Simulation summary

Within r2SCAN, the (001) surface of ScZrGe (P4/nmm) (7.5 Å film) is found to have a surface energy of 1.0 J/m². Within vdW-DF3-opt2, CuRbO$_2$ (100) (Cmcm, no. 63) (7.3 Å film) (remark: doubtful: it includes the strain energy of another functional's geometry) is found to have a surface energy of 0.3 J/m². MnCs$_2$F$_2$Cl$_4$ (100) (I4/mmm, no. 139) (10.3 Å film) was studied in r2SCAN+rVV10 (remark: doubtful: it includes the strain energy of another functional's geometry), where its surface energy equals 0.2 J/m². Within PET-OMat-S (machine-learned potential), InZnAgPd (110) (F-43m, no. 216) (4.5 Å film) is found to have a surface energy of 0.6 J/m².